Crystal; Symmetry; Functional; Remark; net magnetic moment μ [μB/atom]
ordered Mg0.5Zn0.5S; Pmc2_1; r2SCANh; -; 0.00
NdYSc2O6; Pmn2_1; r²SCAN; 4f moments left out; 0.00